Calculated properties

crystal  space group  theory  result
Na2CdGeO4  Pc  DD-r2SCANH with spin-orbit coupling  theoretical band gap Eg 5.64 eV
NdFeSi  P4/nmm  r2SCAN+rVV10, with faces that a learned potential relaxed and DFT didn't  E_f (5 nm NP, from slabs relaxed by MLIP, not DFT) -0.274 eV per atom
MgTiO2  P-6m2, no. 187  derived from r2SCAN, and from the RPA on the lowest face (on RPBE's orbitals, with r2SCAN's relaxation)  Griffith fracture toughness (RPA) 0.91 MPa √m
Zn7Be15Ga2Te24  P1, no. 1  r2SCANh  bandgap calculated with spin–orbit coupling (SOC) 1.55 eV; ρ_calc 5.28 g/cm3; ΔE vs. competing phases 60 meV/atom
B14As3P11  R3m, no. 160  HSE06 with spin-orbit coupling  theoretical band gap Eg 1.23 eV
HgCd2TeSe2  Cmc21  r2SCAN+rVV10  theoretical band gap Eg 0.54 eV
Be3ZnGa4As4Te4  P222_1, no. 17  r2SCAN+rVV10  V/N 23.2 Å³/atom
NaMgSnPS  P6_3mc, no. 186  r2SCAN+rVV10  E_form -0.87 eV per atom
ThRh2As  P2_1/c, no. 14  r2SCAN+rVV10  bulk modulus B0 107 GPa
Li3Hg2Zn7In3S15  Cm  HSE06 hybrid DFT  theoretical min. direct gap 2.60 eV; bandgap calculated with spin–orbit coupling (SOC) 2.59 eV
(0001)-oriented LiBiO3 surface  R-3, no. 148  r2SCAN meta-GGA  ionization potential 7.43 eV
Co2Ni2Pt  I4/mmm, no. 139  r2SCAN meta-GGA  shear modulus 103 GPa; Young's modulus E 269 GPa
AgIn3Sb2Te2  P-4m2, no. 115  r2SCAN+rVV10  shear modulus 17 GPa; Young's modulus E 46 GPa
AgPd7O12  P2/m, no. 10  r2SCAN meta-GGA  maximum local moment m_max 0.18 μ_B; magnetization 0.03 T; abs((N_↑ − N_↓)/(N_↑ + N_↓)) at EF 22 %; energy advantage of parallel spin alignment over the best alternative arrangement 6 meV per magnetic atom
(100)-oriented BiCu2SbSe2S2 surface  Pmn2_1, no. 31  r2SCAN+D4  surface formation energy 0.47 J m⁻²
(001)-oriented Nb4N5 surface  P-4m2, no. 115  the study of adsorption in HSE06 (starting from r2SCAN's structures)  hydrogen adsorption energy calculated with the HSE06 hybrid functional -1.45 eV